First-principles data

A Zr_Y center in bixbyite yttrium(III) oxide (Wyck. 8a, frac. coords. 0 0 0, most defect-favoring growth limit) was studied in r2SCAN with HSE06 band edges (remark: further charges may be stable), where its formation energy with Fermi level in mid gap equals -1.36 eV.
Within HSE06, Sr on Au's site in Au2(SeO3)2(SeO4) (Cmc21) (remark: further charges may be stable) is found to have a transition level above valence band (0/-1) of 1.28 eV and a transition level below conduction band (0/-1) of 1.38 eV.
A P_Si center in cordierite (Mg2Al4Si5O18) (4a site at (0, 0, 0.25)) was studied in r2SCAN with HSE06 band edges, where its emission width at 300 K (hole capture at charge -1) equals 0.92 eV.
Cd vacancy in CdP4 (P21/c) (in the growth that favours it most) was studied in r2SCAN with HSE06 band edges (remark: further charges may be stable), where its formation energy with Fermi level in mid gap equals 0.52 eV.